Simulation summary

compound	symmetry	case	functional	result
ordered Mg0.375Zn0.625O	Pm, No. 6	+1.5% [001]/[010] shear strain	PBE	E_strained − E_unstrained 0.369 meV/atom; shearing stress 0.635 GPa
VHfN2	Pmmn, No. 59	-	vdW-DF-C09	DOS near EF (about ±0.2 eV) 0.463 states/eV per atom